{"formula": "CuAu-ordered InAlAs2", "sg": "P-4m2", "case": "Zn on In's site", "xc": "r2SCAN+rVV10, against HSE06's band edges", "energy of the defect's acceptor level (E_VBM = 0) [eV]": 0.06, "deepest defect energy level (above the VBM or below the CBM, whichever is closer) [eV]": 0.06}
{"formula": "Na4AlHfSi2O8(PO4)", "sg": "Cc, No. 9", "case": "vacancy on the sodium sublattice (V_{Na})", "xc": "r2SCAN, against HSE06's band edges", "energy of the defect's acceptor level (E_VBM = 0) [eV]": 1.57, "deepest defect energy level (above the VBM or below the CBM, whichever is closer) [eV]": 1.57}
{"formula": "HgBeTe2", "sg": "I-42d", "case": "Ag on Hg's site", "xc": "a hydrogen-like model (on r2SCAN+rVV10's band mass)", "remark": "a hydrogen-like estimate", "energy of the defect's acceptor level (E_VBM = 0) [eV]": 0.02, "deepest defect energy level (above the VBM or below the CBM, whichever is closer) [eV]": 0.02}
{"formula": "Ag2HfTeO6", "sg": "R3, No. 146", "case": "yttrium at the hafnium position (Y_{Hf})", "xc": "r2SCAN, against HSE06's band edges", "energy of the defect's acceptor level (E_VBM = 0) [eV]": 1.10, "deepest defect energy level (above the VBM or below the CBM, whichever is closer) [eV]": 1.10}
{"formula": "In3GaP4", "sg": "P-43m, No. 215", "case": "manganese at the indium position (Mn_{In})", "xc": "r2SCAN, against HSE06's band edges", "energy of the defect's acceptor level (E_VBM = 0) [eV]": 0.45, "deepest defect energy level (above the VBM or below the CBM, whichever is closer) [eV]": 0.45}
{"formula": "Hf2(CN2)N2", "sg": "P-3m1, No. 164", "case": "titanium at the hafnium position (Ti_{Hf})", "xc": "r2SCAN, against HSE06's band edges", "energy of the defect's acceptor level (E_VBM = 0) [eV]": 3.24, "defect PL peak position [eV]": 2.55, "classical barrier for nonradiative carrier capture [eV]": 2.35}
{"formula": "Ag2HgSiTe2Se2", "sg": "C2, No. 5", "case": "chromium at the silicon position (Cr_{Si})", "xc": "r2SCAN+rVV10, against HSE06's band edges", "energy of the defect's acceptor level (E_VBM = 0) [eV]": 0.68, "deepest defect energy level (above the VBM or below the CBM, whichever is closer) [eV]": 0.33, "defect PL peak position [eV]": 0.48, "classical barrier for nonradiative carrier capture [eV]": 0.30}
{"formula": "tetragonal barium metatitanate", "sg": "P4mm, No. 99", "case": "indium at the titanium position (In_{Ti})", "xc": "r2SCAN, against HSE06's band edges", "energy of the defect's acceptor level (E_VBM = 0) [eV]": 0.32, "deepest defect energy level (above the VBM or below the CBM, whichever is closer) [eV]": 0.32}
{"formula": "pyrite-type GeN2", "case": "palladium at the germanium position (Pd_{Ge})", "xc": "r2SCAN, against HSE06's band edges", "energy of the defect's acceptor level (E_VBM = 0) [eV]": 2.42, "deepest defect energy level (above the VBM or below the CBM, whichever is closer) [eV]": 1.44}
{"formula": "In3AlAs4", "sg": "P-43m, No. 215", "case": "silver at the indium position (Ag_{In})", "xc": "r2SCAN+rVV10, against HSE06's band edges", "energy of the defect's acceptor level (E_VBM = 0) [eV]": 0.21, "deepest defect energy level (above the VBM or below the CBM, whichever is closer) [eV]": 0.30}
{"formula": "NiSi64", "sg": "R-3m", "case": "Ru on Si's site", "xc": "r2SCAN, against HSE06's band edges", "energy of the defect's acceptor level (E_VBM = 0) [eV]": 0.86, "deepest defect energy level (above the VBM or below the CBM, whichever is closer) [eV]": 0.04}
{"formula": "Ga7AlAs8", "sg": "F-43m", "case": "Cd on Al's site", "xc": "a hydrogen-like model (on r2SCAN's band mass)", "remark": "a hydrogen-like estimate", "energy of the defect's acceptor level (E_VBM = 0) [eV]": 0.04, "deepest defect energy level (above the VBM or below the CBM, whichever is closer) [eV]": 0.04}
{"formula": "InAlP2", "sg": "P-4m2, No. 115", "case": "beryllium at the aluminum position (Be_{Al})", "xc": "r2SCAN, against HSE06's band edges", "energy of the defect's acceptor level (E_VBM = 0) [eV]": 0.10, "deepest defect energy level (above the VBM or below the CBM, whichever is closer) [eV]": 0.10}
{"formula": "Bi2ZrO5", "sg": "Pnma, No. 62", "case": "nickel at the zirconium position (Ni_{Zr})", "xc": "r2SCAN, against HSE06's band edges", "energy of the defect's acceptor level (E_VBM = 0) [eV]": 0.12, "deepest defect energy level (above the VBM or below the CBM, whichever is closer) [eV]": 0.18}
{"formula": "BeSiAsP", "sg": "Cc", "case": "Ti on Si's site", "xc": "r2SCAN, against HSE06's band edges", "energy of the defect's acceptor level (E_VBM = 0) [eV]": 1.37, "deepest defect energy level (above the VBM or below the CBM, whichever is closer) [eV]": 0.34}
{"formula": "Cd2Zn2TeSe3", "sg": "C2, No. 5", "case": "gold at the cadmium position (Au_{Cd})", "xc": "r2SCAN+rVV10, against HSE06's band edges", "energy of the defect's acceptor level (E_VBM = 0) [eV]": 0.84, "deepest defect energy level (above the VBM or below the CBM, whichever is closer) [eV]": 0.84, "defect PL peak position [eV]": 0.76, "classical barrier for nonradiative carrier capture [eV]": 0.82}
{"formula": "Cd5Se4S", "sg": "P3m1, No. 156", "case": "arsenic at the selenium position (As_{Se})", "xc": "r2SCAN+rVV10, against HSE06's band edges", "energy of the defect's acceptor level (E_VBM = 0) [eV]": 0.80, "deepest defect energy level (above the VBM or below the CBM, whichever is closer) [eV]": 0.77}
{"formula": "In7AlSb8", "sg": "F-43m, No. 216", "case": "iron at the aluminum position (Fe_{Al})", "xc": "r2SCAN+rVV10, against HSE06's band edges", "energy of the defect's acceptor level (E_VBM = 0) [eV]": 0.32, "deepest defect energy level (above the VBM or below the CBM, whichever is closer) [eV]": 0.27}
{"formula": "CuZn2GaTe4", "sg": "I-42m, No. 121", "case": "palladium at the gallium position (Pd_{Ga})", "xc": "r2SCAN, against HSE06's band edges", "energy of the defect's acceptor level (E_VBM = 0) [eV]": 0.60, "deepest defect energy level (above the VBM or below the CBM, whichever is closer) [eV]": 0.60}
{"formula": "Bi4O4Se3", "sg": "Amm2, No. 38", "case": "indium at the bismuth position (In_{Bi})", "xc": "r2SCAN, against HSE06's band edges", "energy of the defect's acceptor level (E_VBM = 0) [eV]": 1.08, "deepest defect energy level (above the VBM or below the CBM, whichever is closer) [eV]": 0.15, "defect PL peak position [eV]": 0.15, "classical barrier for nonradiative carrier capture [eV]": 0.01}
{"formula": "orthorhombic CaTiO3", "sg": "Pnma", "case": "Y on Ti's site", "xc": "r2SCAN, against HSE06's band edges", "energy of the defect's acceptor level (E_VBM = 0) [eV]": 0.61, "deepest defect energy level (above the VBM or below the CBM, whichever is closer) [eV]": 0.61}
{"formula": "HgZn3Te4", "sg": "Pmn21", "case": "As on Te's site", "xc": "a hydrogen-like model (on r2SCAN+rVV10's band mass)", "remark": "a hydrogen-like estimate", "energy of the defect's acceptor level (E_VBM = 0) [eV]": 0.05, "deepest defect energy level (above the VBM or below the CBM, whichever is closer) [eV]": 0.05}
{"formula": "Be2Sn2AsP3", "sg": "C2, No. 5", "case": "carbon at the phosphorus position (C_{P})", "xc": "a hydrogen-like model (on r2SCAN's band mass)", "remark": "a hydrogen-like estimate", "energy of the defect's acceptor level (E_VBM = 0) [eV]": 0.03, "deepest defect energy level (above the VBM or below the CBM, whichever is closer) [eV]": 0.03}
{"formula": "CuBe2GaS4", "sg": "I-42m, No. 121", "case": "arsenic at the sulfur position (As_{S})", "xc": "r2SCAN, against HSE06's band edges", "energy of the defect's acceptor level (E_VBM = 0) [eV]": 1.39, "deepest defect energy level (above the VBM or below the CBM, whichever is closer) [eV]": 1.39}